Calculations on AuSbTe$_4$ (C2/m) with r2SCAN+rVV10 yield a density of states at the Fermi level with spin-orbit coupling of 0.31 per eV per atom.